First-principles data

When the H interstitial in cubic boron arsenide (F-43m, no. 216) (charge 0, C3v symmetry, atom: the defect's H, with 1 B and 1 As as neighbours) is calculated with r2SCAN, the bond angle B-H-As is 180 degrees.